Simulation summary

When a Mg atom (bonded to 10 C) of gaseous bis(cyclopentadienyl)magnesium (MgCp2) (isolated molecular species) is calculated with r²SCAN+rVV10, the Mg-C bond distance is 2.32 Å.